First-principles data

Compound  Symmetry  Case  Method  Remark  Result
gallium zinc oxide (amorphous, 2 Ga per 1 Zn)  -  O atom (bonded to 4 Ga; 2.79 Å from the defect) at an O vacancy holding one H (charge +1; as H on metal; the missing O was bonded to 2 Ga and 1 Zn; nearest metals Ga at 1.7 Å, Zn at 3.0 Å, Ga at 3.0 Å, Ga at 3.2 Å and Ga at 3.5 Å)  HSE06 on r2SCAN geometries  such values missed their lab check; a learned potential made the glass; includes a lasting rearrangement of the glass  electric quadrupole coupling constant C_Q of the O-17 nucleus 3.50 MHz
bilayer of α-In2Se3-type Ga2Te3 (fourfold side down) on α-In2Se3-type Ga2Te3 (fourfold side up) sliding from AcBbA BaAcB to AcBbA CbBaC stacking  -  sites labeled bottom to top, uppercase for anions and lowercase for cations  r2SCAN+rVV10  not checked against measurements  magnitude of the electrostatic potential difference between the vacua on either side of a lone α-In<sub>2</sub>Se<sub>3</sub>-type Ga<sub>2</sub>Te<sub>3</sub> layer on this lattice 0.88 V
ordered Ga<sub>0.25</sub>Al<sub>0.75</sub>P  P-43m  Nb atom occupying an Al lattice site, chemically ordered alloy  DD-RSH-CAM  -  r<sub>min</sub>(Nb–P), charge state q = +2 2.39 angstrom; niobium displacement from the lattice site in the +2 charge state 0.01 angstrom; r<sub>min</sub>(Nb–P), charge state q = +1 2.42 angstrom; niobium displacement from the lattice site in the +1 charge state 0.02 angstrom; r<sub>min</sub>(Nb–P), charge state q = 0 2.45 angstrom; niobium displacement from the lattice site in the 0 charge state 0.01 angstrom
near-interface C_O plus H in an a-HfO<sub>2</sub>/a-InGaZnO<sub>4</sub> stack  -  d<sub>int</sub> = 0.9 Å (in a-InGaZnO<sub>4</sub>, from interface #1)  r2SCAN  one site in one model; one charge is only metastable; the glass itself may hold the carrier; includes a wider rearrangement of the stack; the same calculation in HSE06 missed its lab check  +2/+1 trap level above the valence band edge of amorphous InGaZnO<sub>4</sub> 1.97 eV; 0/-1 trap level above the valence band edge of amorphous InGaZnO<sub>4</sub> 1.94 eV
rutile O<sub>2</sub>Ti  -  Au atom occupying a Ti lattice site, total spin moment of 0 μB in the -1 charge state and 1 μB in the -2 charge state  HISS  depends on the cell's size; a lower state was found; such values missed their lab check  relaxation energy in charge state -1, from the equilibrium geometry of charge state -2 1.29 eV; dimensionless Huang–Rhys coupling constant S for the defect relaxing in charge state -1 from its charge -2 geometry 20; effective phonon energy at charge -1, -1/-2 configuration coordinate 59 meV; relaxation energy in charge state -2, from the equilibrium geometry of charge state -1 1.19 eV; dimensionless Huang–Rhys coupling constant S for the defect relaxing in charge state -2 from its charge -1 geometry 20; effective phonon energy at charge -2, -1/-2 configuration coordinate 53 meV
prereaction complex for the ligand exchange TaF<sub>5</sub>(g) + Ga(CH<sub>3</sub>)<sub>3</sub>(g) → Ta(CH<sub>3</sub>)F<sub>4</sub>(g) + Ga(CH<sub>3</sub>)<sub>2</sub>F(g)  -  multiplicity = 1  ωB97X-D3(BJ)  -  ΔS(298 K, 1 bar) relative to separated reactants -138.6 J/(mol K); sum of Hirshfeld atomic charges Σq over the fragment from reactant 1 -0.23 e
interstitial-type Ga defect near the boundary of non-crystalline Al<sub>2</sub>O<sub>3</sub> on non-crystalline InGa<sub>3</sub>Zn<sub>2</sub>O<sub>8</sub>  -  1.8 Å into the amorphous InGa3Zn2O8 from interface 1, bonded to 4 O at charge +3, bonded to 3 O + 1 Zn at charge +1, Fermi level at the VBM of amorphous InGa3Zn2O8, against α-Ga  HSE06  one site in one model; includes a wider rearrangement of the stack; not converged with the cell's size; a hybrid's energy for a metal is a doubtful reference; not checked against measurements  E<sub>f</sub> (q = +1) -2.59 eV
CuAu-I ordered In<sub>0.5</sub>Ga<sub>0.5</sub>As  -  S atom occupying an As lattice site neighboring a missing Ga atom, chemically ordered alloy, most stable configuration at every charge state  HSE06  not checked against measurements  Ω<sub>rel</sub> at q = 0 -6.7 Å³; rate of change of formation energy with (001) in-plane biaxial tensile strain at charge 0 -17 meV/%; min. dE_f/dε over orientations (uniaxial stress ∥ [100], tetragonal cell, tensile ε > 0, q = 0) -32 meV/%; formation energy change per unit tensile strain under uniaxial stress along [100] (tetragonal axes), highest value over orientations, q = 0 15 meV/%
amorphous In-Ga-Zn-O (In:Ga:Zn = 2:3:1)  -  O atom (bonded to 1 In and 2 Ga; 2.71 Å from the defect) at an O vacancy holding one H (charge +1; as H on metal; the missing O was bonded to 2 In and 1 Ga; nearest metals Ga at 1.9 Å, In at 1.9 Å, In at 2.5 Å, Ga at 2.9 Å and Zn at 3.0 Å)  LAK on r2SCAN geometries  such values missed their lab check; a learned potential made the glass  electric quadrupole coupling constant C_Q of the O-17 nucleus 5.55 MHz
cubic TeZn  -  N atom occupying a Te lattice site neighboring a missing Te atom, charge +1, Cs symmetry, local vibrational mode: the 2nd highest of 6 found about its light atoms  r2SCAN  the structure may be metastable in r2SCAN; further local modes may be missing  Δω<sub>harm</sub> (¹⁴N → ¹⁵N at the defect N) -16.1 cm⁻¹
clean (111) surface of iridium  -  C atom (in CH3; bonded to 3 H, and to 2 Ir of the surface; one of 2 alike) of reacted SiMe3(NHSiMe3) (split into C4H13NSi2 (on Ir) and 2 × CH3 (on Ir)), adsorbed at an areal density of 0.98/nm²  PBEsol ΔSCF on r2SCAN+rVV10 geometries  not checked against measurements; other products may be lower  core-level C 1s binding-energy shift (relative to C bonded to 3 H and Si in gaseous SiMe3(NHSiMe3), after adding the adsorbate-free surface's work function) 0.56 eV
gallium zinc oxide (amorphous, 1 Ga per 1 Zn)  -  O atom (bonded to 1 Ga and 3 Zn; 3.60 Å from the defect) at an O vacancy (charge 0; the missing O was bonded to 2 Ga and 1 Zn; nearest metals Ga at 1.2 Å, Ga at 1.7 Å, Zn at 2.7 Å, Ga at 3.1 Å and Zn at 3.3 Å)  r2SCAN  such values missed their lab check; a learned potential made the glass  electric quadrupole coupling constant C_Q of the O-17 nucleus -3.68 MHz; quadrupolar asymmetry parameter η<sub>Q</sub> 0.47